DFT results

r²SCAN predicts that the (110) surface of Sr2YbReO6 (space group Fm-3m) (ending in 2 O over Sr2YbReO2) has a work function of 3.28 eV. r²SCAN gives a random alloy of In6W0.5Te0.5O12 (space group R-3) a mixing energy of -0.1 meV/atom, an interaction parameter of -0.009 eV per shared site, a density of 7.36 g/cm³ and a volume above Vegard's law of 0.0 %. r2SCAN with HSE06 band edges gives K on Ba's site in Ba2GaNbO6 (space group Fm-3m) a unpaired electrons (charge +1) of 0.00, a unpaired electrons (charge 0) of 1 and a unpaired electrons (charge -1) of 0.00. r²SCAN predicts that a trigonal IrFeBiO6(10-12) slab (space group #163) (terminated by O over O, O and O) has a tensile surface stress averaged over directions of 1.5 N/m. r2SCAN+rVV10 with HSE06 band edges predicts that the P_S defect in hexagonal Rb2S2 (space group #189) (site 4h at 1/3 2/3 0.18) has a unpaired electrons (charge 0) of 1 and a unpaired electrons (charge -1) of 0.00. HSE gives orthorhombic CuNiC4N4 (space group #63) a calculated layer band gap of 4.37 eV. r²SCAN predicts that the (0001) surface of delafossite AgRhO2 (space group R-3m) (ending in O over Rh, from the bulk band edges) has an ionization energy of 7.34 eV. r²SCAN gives the Si_Hf-Va_Zr complex in monoclinic ZrHfO4 (space group #7) (an ordered alloy) (remark: the host may rearrange around Si_Hf–v_Zr(-1); Si_Hf–v_Zr can rearrange into a lower defect; the host may rearrange around v_Zr(-1); v_Zr can rearrange into a lower defect) a binding energy (positive if they attract) (Si_Hf(0) + v_Zr(-1) → Si_Hf–v_Zr(-1)) of 0.96 eV. r2SCAN with HSE06 band edges predicts that the Sn_In defect in InN (in equilibrium with the phases into which the crystal would decompose) (remark: further charges may be stable; Its formation energy is below zero at every Fermi level, so either the crystal takes up this defect in bulk, or a competing phase that would limit it isn't listed) has a formation energy with Fermi level in mid gap of -1.07 eV. r²SCAN gives a neutral Cr vacancy in AgCrTiS4 (space group I212121) (Cr-rich) a unrelaxed formation energy of 5.17 eV. r2SCAN+rVV10 predicts that a monoclinic Bi3SbTe6(10-1) slab (space group #11) (terminated by Te over Bi) has a tensile surface stress averaged over directions of 0.1 N/m. r²SCAN predicts that the (001) face of kyanite (Al2SiO5) (terminated by 2 O over Al and O) has a filled surface states above valence top of 0.66 eV, an empty surface states below conduction bottom of 0.70 eV and a tensile surface stress averaged over directions of 2.4 N/m. r²SCAN predicts that a tetragonal Sn2Sc2La2O(101) slab (space group #139) (terminated by a half layer of ScO over La) has a surface energy of 1.19 J/m2. r2SCAN+rVV10 predicts that a monoclinic WSn3O6(100) slab (space group #15) (terminated by 0.5 Sn (out of Sn2O) over a half layer of O, a half layer of O, O, Sn1.5O (out of Sn2O) and SnW) has a surface energy of 0.45 J/m2. r2SCAN with HSE06 band edges gives the Ge_P defect in orthorhombic LaSi2P6 (space group #36) (site 4a at 0 0.08 0.72, in the growth that favours it most) a formation energy with Fermi level in mid gap of 0.22 eV. r2SCAN+rVV10 gives a rhombohedral ZnHg4Te5(01-12) slab (space group #160) (terminated by a half layer of Hg over Te, Hg, Te, Hg, Te, Hg and Te and, on the other side, terminated by a half layer of Hg over Te and Zn) a mean surface energy of 0.44 J/m² and a mean tensile surface stress averaged over directions of 0.2 N/m.